Calculated properties

Al4C2SSe [I-4], Cl substituting for Se, 1 in 8 by hybrid DFT (HSE06) -> theoretical largest gap near EF 2.200 eV, theoretical E_gap (HOMO-LUMO) 0.000 eV